Simulation summary

We ran r2SCAN on Ti₃AgN₂ (space group P6₃/mmc) and found that its phonon-induced electrical resistivity parallel to the basal plane at 300 K is 55.72 μΩ-cm, its phonon-limited resistivity along the c axis at 300 K is 37.47 μΩ-cm, its electron-phonon coupling constant λ is 0.658 and its electronic MFP λ_e (T = 300 K) is 3.089 nm. When Ti₄AlC₂S (space group P6̄m2) is calculated with r2SCAN, the phonon-induced electrical resistivity parallel to the basal plane at 300 K is 14.18 μΩ-cm, the phonon-limited resistivity along the c axis at 300 K is 32.44 μΩ-cm, the electron-phonon coupling constant λ is 0.132 and the electronic MFP λ_e (T = 300 K) is 16.15 nm.